When AlCo6Ge (P4/mmm, no. 123) is calculated with DFT (r2SCAN), the E_f is -0.13 eV per atom.
We ran r2SCAN+rVV10 on NbCuO3 (C2/m, no. 12) and found that its E_f is -2.17 eV per atom.
When an AuAgPd2(10-14) slab (R3m, no. 160) is calculated with DFT (r2SCAN), the specific surface energy is 1.20 J/m^2.
We ran hybrid DFT (HSE06) on SnZnMgO4 (P4122, no. 91) and found that its calculated minimum direct band gap is 4.17 eV and its calculated band gap with SOC is 3.99 eV.
We ran DFT (r2SCAN) on the (001) surface of NaTh4Se5 (I4/mmm) and found that its E_ads(H) from r2SCAN is -0.28 eV, its r²SCAN adsorption energy of CO is -1.48 eV and its r2SCAN adsorption energy of H relative to that of CO is 1.20 eV.
When CrBi8Ca8K7Cl48 (P1, no. 1) is calculated with HSEsol, the calculated E_gap is 1.83 eV.
When Pt8S7O32Se (C2, no. 5) is calculated with hybrid DFT (HSE06), the calculated band gap with SOC is 3.58 eV, the density ρ is 5.39 g/cc and the formation energy with respect to competing phases is 35 meV atom⁻¹.
We ran DFT (r2SCAN) on the Br interstitial (Br_{i}) in Y2Ba2O5 (C2/m, no. 12) and found that its relaxation volume of one Br interstitial is 22.5 Å^3 and its ΔM_tot of the cell on adding one Br atom is 1 μB.